{"formula": "HfF4(100)", "case": "reaction Hf* + 4 F* + 3 SiBr4(g) → Hf vacancy + HfFBr3(g) + 3 SiFBr3(g) at a top Hf atom (originally bonded to 6 F), 1.52 nm² cell", "xc": "rev-vdW-DF2//r2SCAN+rVV10", "remark": "r2SCAN+rVV10 missed its lab check on which materials etch", "energy of the overall reaction per atom removed [eV]": 1.91}
{"formula": "periodic bulk crystal of ZrF4", "sg": "C2/c", "case": "etch reaction ZrF4(s) + 3 iPrOH(g) → ZrF(OiPr)3(g) + 3 HF(g)", "xc": "r2SCAN+rVV10", "energy of the overall reaction per atom removed [eV]": 3.86}
{"formula": "periodic bulk crystal of HfF4", "sg": "C2/c", "case": "etch reaction HfF4(s) + C2H6(g) → HfF3(C2H5)(g) + HF(g)", "xc": "ωB97M-V//r2SCAN+rVV10", "remark": "only r2SCAN+rVV10 has a lab check's verdict", "energy of the overall reaction per atom removed [eV]": 5.07}
{"formula": "periodic bulk crystal of Al2O3", "sg": "R-3c", "case": "etch reaction 1/2 Al2O3(s) + 3 CH3OH(g) → Al(OCH3)3(g) + 1.5 H2O(g)", "xc": "HSE06-D3(BJ)//r2SCAN+rVV10", "remark": "only r2SCAN+rVV10 has a lab check's verdict", "energy of the overall reaction per atom removed [eV]": 2.59}
{"formula": "YF3(010)", "case": "reaction Y* + 3 F* + 2 H(Me2amd)(g) → Y vacancy + YF(Me2amd)2(g) + 2 HF(g) (Me2amd = N,N'-dimethylacetamidinate) at a top Y atom (originally bonded to 8 F), 1.66 nm² cell", "xc": "HSE06-D3(BJ)//r2SCAN+rVV10", "remark": "r2SCAN+rVV10 missed its lab check on which materials etch", "energy of the overall reaction per atom removed [eV]": 6.26}
{"formula": "amorphous HfO2 with 6.7 F per nm²", "case": "reaction Hf* + 4 F* + 4 HCOOH(g) → Hf vacancy + Hf(HCOO)4(g) + 4 HF(g) at a top Hf atom (originally bonded to 5 F and 1 O), 1.19 nm² cell", "xc": "ωB97M-V//r2SCAN+rVV10", "remark": "r2SCAN+rVV10 missed its lab check on which materials etch; one patch of a glass that a learned potential made; the surface is metastable, as it has a lower form", "energy of the overall reaction per atom removed [eV]": 4.97}
{"formula": "amorphous form of AlOF", "case": "reaction Al* + 3 F* + 3 Hacac(g) → Al vacancy + Al(acac)3(g) + 3 HF(g) at a top Al atom (originally bonded to 4 F and 2 O), rebuilt surface, 1.39 nm² simulation cell", "xc": "HSE06-D3(BJ)//r2SCAN+rVV10", "remark": "r2SCAN+rVV10 missed its lab check on which materials etch; one site of one small amorphous model", "energy of the overall reaction per atom removed [eV]": 4.10}
{"formula": "α-AlF3(01-12) at its fivefold site", "case": "reaction Al* + 3 F* + CH3SH(g) → Al vacancy + AlF2(SCH3)(g) + HF(g) at a top Al atom (originally bonded to 5 F), 1.92 nm² cell", "xc": "HSE06-D3(BJ)//r2SCAN+rVV10", "remark": "r2SCAN+rVV10 missed its lab check on which materials etch", "energy of the overall reaction per atom removed [eV]": 5.86}
{"formula": "unmodified (10-10) surface of B4-type (wurtzite) ZnO", "case": "reaction Zn* + 2 CH3SH(g) → Zn vacancy holding 2 H + Zn(SCH3)2(g) at a top Zn atom (originally bonded to 3 O), surface unit cell of 1.34 nm²", "xc": "ωB97M-V//r2SCAN+rVV10", "remark": "r2SCAN+rVV10 missed its lab check on which materials etch", "energy of the overall reaction per atom removed [eV]": -0.24}
{"formula": "fluorine-passivated β-Ga2O3(010) with 11.6 fluorine atoms per nm²", "case": "reaction Ga* + 3 F* + 2 Sn(acac)2(g) → Ga vacancy + GaF(acac)2(g) + 2 SnF(acac)(g) at a top Ga atom (originally bonded to 3 F and 2 O), surface unit cell of 1.37 nm²", "xc": "HSE06-D3(BJ)//r2SCAN+rVV10", "remark": "r2SCAN+rVV10 missed its lab check on which materials etch; the surface is metastable, as it has a lower form", "energy of the overall reaction per atom removed [eV]": 2.83}
{"formula": "fluorinated (-111) surface of monoclinic HfO2 with 18.3 F atoms per nm²", "case": "reaction Hf* + 4 F* + 2 Ga(NMe2)3(g) → Hf vacancy + HfF2(NMe2)2(g) + 2 GaF(NMe2)2(g) at a top Hf atom (originally bonded to already come out onto the surface, 6.3 Å from its site, and has 6 F), rebuilt surface, 1.31 nm² simulation cell", "xc": "HSE06-D3(BJ)//r2SCAN+rVV10", "remark": "r2SCAN+rVV10 missed its lab check on which materials etch; the surface has many rebuilt forms, and lower ones may exist; the surface is metastable, as it has a lower form", "energy of the overall reaction per atom removed [eV]": 3.41}
{"formula": "LaF3(0001)", "case": "reaction La* + 3 F* + 3 Ga(NMe2)3(g) → La vacancy + La(NMe2)3(g) + 3 GaF(NMe2)2(g) at a top La atom (originally bonded to 9 F), 1.33 nm² cell", "xc": "HSE06-D3(BJ)//r2SCAN+rVV10", "remark": "r2SCAN+rVV10 missed its lab check on which materials etch", "energy of the overall reaction per atom removed [eV]": 8.17}
{"formula": "bixbyite-structure In2O3(111) fluorinated to 3.4 F per nm²", "case": "reaction In* + 3 F* + C2H6(g) → In vacancy + InF2(C2H5)(g) + HF(g) at a top In atom (originally bonded to 3 O and 3 F), surface unit cell of 1.78 nm²", "xc": "HSE06-D3(BJ)//r2SCAN+rVV10", "remark": "r2SCAN+rVV10 missed its lab check on which materials etch", "energy of the overall reaction per atom removed [eV]": 6.50}
{"formula": "(110) ZnF2", "case": "reaction Zn* + 2 F* + HCOOH(g) → Zn vacancy + ZnF(HCOO)(g) + HF(g) at a top Zn atom (originally bonded to 5 F), surface unit cell of 1.65 nm²", "xc": "RPBE//r2SCAN+rVV10", "remark": "r2SCAN+rVV10 missed its lab check on which materials etch", "energy of the overall reaction per atom removed [eV]": 1.81}
{"formula": "NiCl2(10-14)", "case": "reaction Ni* + 2 Cl* + 2 HI(g) → Ni vacancy + NiI2(g) + 2 HCl(g) at a top Ni atom (originally bonded to 5 Cl), 1.44 nm² cell", "xc": "RPBE//r2SCAN+rVV10", "remark": "r2SCAN+rVV10 missed its lab check on which materials etch", "energy of the overall reaction per atom removed [eV]": 0.83}
{"formula": "MgCl2(10-14)", "case": "reaction Mg* + 2 Cl* + 2 N2H4(g) → Mg vacancy + MgCl2(N2H4)2(g) at a top Mg atom (originally bonded to 5 Cl), 1.56 nm² cell", "xc": "HSE06-D3(BJ)//r2SCAN+rVV10", "remark": "not checked against measurements", "energy of the overall reaction per atom removed [eV]": 0.81}
{"formula": "adsorbate-free CaO(100)", "case": "reaction Ca* + 2 Hacac(g) → Ca vacancy holding 2 H + Ca(acac)2(g) at a top Ca atom (originally bonded to 5 O), surface unit cell of 1.37 nm²", "xc": "RPBE//r2SCAN+rVV10", "remark": "r2SCAN+rVV10 missed its lab check on which materials etch", "energy of the overall reaction per atom removed [eV]": -0.82}
{"formula": "(01-12) InF3", "case": "reaction In* + 3 F* + HBr(g) → In vacancy + InF2Br(g) + HF(g) at a top In atom (originally bonded to 6 F), surface unit cell of 1.17 nm²", "xc": "RPBE//r2SCAN+rVV10", "remark": "r2SCAN+rVV10 missed its lab check on which materials etch", "energy of the overall reaction per atom removed [eV]": 2.51}
{"formula": "fivefold-coordinated site on ScF3(100)", "case": "reaction Sc* + 3 F* + 3 Hacac(g) → Sc vacancy + Sc(acac)3(g) + 3 HF(g) at a top Sc atom (originally bonded to 5 F), surface unit cell of 1.62 nm²", "xc": "RPBE//r2SCAN+rVV10", "remark": "r2SCAN+rVV10 missed its lab check on which materials etch; the vacancy's form may be peculiar to r2SCAN+rVV10", "energy of the overall reaction per atom removed [eV]": 4.25}